DFT results

We ran PBEsol+D3 on Al2S2Se (Imm2) and found that its electron effective mass is 0.40 mₑ.

When Si3Al5 (Cmmm) (in the Ga3Al5 lattice) is calculated with SCAN, the calculated VBM–CBM gap is 0.00 eV.